First-principles data

Task: estimate the RPBE//r2SCAN+rVV10 result for the etch step (*N)2TiF2 + HF(g) → (*N)TiF3 + *NH (HF breaking the Ti-N back bond; once the site has reacted with 1 HF; Ti in place of the reacting Si atom; the site also has a dative bond to *NH2) on β-Si3N4(0001) (NH2: 6.0 nm⁻², NH: 6.0 nm⁻²) (1.50 nm² cell) (remark: not checked against measurements).
Answer: adsorption energy before reaction (negative if bound) -0.56 eV

Task: estimate the RPBE//r2SCAN+rVV10 result for the reaction SiH2Cl2(g) → SiHCl2* + H* (dissociative adsorption) at neighbouring atoms of two dimers in one row (bare Si and bare Si) on clean (001) surface of silicon with 2×1 periodicity (2.36 nm² cell) (remark: not checked against measurements).
Answer: adsorption energy before reaction (negative if bound) 0.27 eV

Q: What does rev-vdW-DF2//r2SCAN+rVV10 give for the reaction In(CH3)3(g) → In(CH3)2* + CH3* (dissociative adsorption) at the two atoms of one dimer (bare Ge and bare Ge) on otherwise H-terminated Ge(001)-(2×1) (2.56 nm² cell) (remark: not checked against measurements)?
A: The adsorption energy before reaction (negative if bound) is -0.65 eV and the reaction energy (from the separated reactants to the product) is -2.13 eV.

Q: What does HSE06-D3(BJ)//r2SCAN+rVV10 give for the reaction O-In(acac)2* + H2O → O-In(OH)(acac)* + Hacac (co-reactant's ligand exchange; following O-H* + In(acac)3 → O-In(acac)2* + Hacac; the grafted In is bonded to one O and one OH of the surface) on α-cristobalite SiO2(101) with a single-silanol surface concentration of 4.9 × 10¹⁴ cm⁻² (1.63 nm² cell) (remark: not checked against measurements)?
A: The adsorption energy before reaction (negative if bound) is -0.86 eV, the reaction energy (from the separated reactants to the separated products) is 1.35 eV, the reaction energy (from the separated reactants to the separated products, at the best site found) is 0.88 eV, the reaction energy (from the separated reactants to the adsorbed products, before desorption) is 0.14 eV and the desorption energy of the gaseous product is 1.20 eV.